DFT results

r²SCAN gives the (310) facet of Zn3Te2S (Cmc21) a γ_surf of 0.3 J m-2.

GGA-PBEsol gives ScMgAu2 (Fm-3m) an electrical resistivity of a square nanowire 8 nm wide at 300 K of 18.3 uOhm cm.